First-principles data

Task: estimate the DFT-r2SCAN result for K2Mg3H8 (Cmmm).
Answer: average H2 desorption energy for complete release 1.10 eV per molecule and theoretical weight loss on complete H2 release 5.07 %

Task: estimate the DFT-r2SCAN result for Ba2Mg3H10 (C2/m).
Answer: average H2 desorption energy for complete release 1.32 eV per molecule and theoretical weight loss on complete H2 release 2.82 %